{"formula": "orthorhombic B1 Cu1 S2", "sg": "#36", "xc": "r2SCAN+rVV10", "mean atomic volume [Å³ per atom]": 17.1}